## intermetallic RuCuZn2(110) surface [#225], 6.2 Å thick film
N12 results
remark: doubtful: the average over energy may be far from the value at the Fermi level itself, and can even change the other way
mean density of states in a window of roughly ±0.2 eV centred on EF: 0.700 states/eV per atom

## BaZn2Si2 (barium zinc silicide) [#139]
HSE06 results
remark: doubtful: it includes the strain energy of another functional's geometry
E_f: -0.32 eV per atom

## Sr4Mg5La [P4/mmm]
HSE12s results
mean density of states in a window of roughly ±0.2 eV centred on EF: 0.871 states/eV per atom

## YBiO4 (yttrium bismuth oxide) [#13], (001) surface plane, 10.9 Å thick film
r²SCAN+D3(BJ) results
ionization potential (IP): 7.61 eV

## IrPdCo2Si2 (iridium palladium cobalt silicide) [#99]
r²SCAN+rVV10 results
total magnetic moment per atom: 0.38 Bohr magnetons per atom

## CuS [F-43m]
PBEsol results
mean density of states in a window of roughly ±0.4 eV centred on EF: 0.738 states/eV per atom

## In4GaAl3P8 (indium gallium aluminum phosphide) [#6], Ge dopant on an Al site (GeAl) (site 3 of 3), sublattice concentration 1/6
r2SCAN results
remark: doubtful: the moment doesn't fit the electron count, so bands are partly filled on this k-mesh
total magnetic moment per cell: 0.556 Bohr magnetons
largest on-site spin moment: 0.098 Bohr magnetons

## L12 FePd3
r2SCAN results
length of lattice vector a: 3.860 angstrom
crystal density: 10.83 g/cm³
nearest-neighbor distance averaged over all atoms: 2.730 angstrom
shortest interatomic distance: 2.730 angstrom
measured: a = 3.851 Å (cP4, L1_2 type)

## Al2B4N5P [R3]
evGW0@r²SCAN results
computed lowest direct bandgap: 3.005 eV

## MnFeGe [Pmmn], (010) surface, 5.7 Å film
r2SCAN results
vacuum work function: 4.50 eV

## Ba2MgSeO6 [#225], neutral Mg vacancy defect (VMg), 40 atoms/cell
HLE17 results
remark: doubtful: the moment doesn't fit the electron count, so bands are partly filled on this k-mesh
total magnetic moment per cell: 1.55 Bohr magnetons
largest on-site spin moment: 0.092 Bohr magnetons

## intermetallic Nb8MoRh7 [#107], intermediate defect pair
PBEsol results
shortest Mo–Mo distance: 3.296 angstrom

## FeCo2PdB4 (iron cobalt palladium boride) [#2]
PBEsol results
volume per atom: 8.2 Å³/atom

## Ta6W2SeSTe14 [Pm]
r²SCAN+rVV10 results
remark: doubtful: the cells may differ in a second way, such as a distortion that only some of them made, so their differences needn't come from the stated change
mean density of states in a window of roughly ±0.4 eV centred on EF: 0.499 states/eV per atom
mixing energy relative to Ta3WSeTe7 and Ta3WSTe7 in the R3m structure: -4.465 meV per atom

## LuCuO2 (lutetium copper oxide) [#166], (11-20) surface plane, 5.1 Å thick film
AM05 results
ionization potential (IP): 3.51 eV

## cadmium telluride [#59]
HSEsol+SOC results
computed band-gap energy: 1.23 eV
measured: CdTe (phase not stated): band gap = 1.5 eV (rounded value)